{"compound": "monoclinic ZrO2 of space group P21/c doped with Y (3.12% of cation sites) and Ga (3.12% of cation sites), compensated by vacancies on 1.56% of O sites", "system": "0 GPa, Zr30YGaO63 quasirandom supercell, single configuration", "method": "HSE06 hybrid DFT", "remark": "not checked against measurements", "mean optical permittivity": 4.44}
{"compound": "polar Pca2₁ phase of ZrO2 doped with N on 6.25% of anion sites and compensated by vacancies on 3.12% of O sites", "system": "Zr32O58N4 periodic cell, no epitaxial constraint, relaxed lattice", "method": "r2SCAN+rVV10", "remark": "not checked against measurements; the polar phase is strongly distorted; a more distorted form of the stress-free polar phase is lower", "mean optical permittivity": 5.25}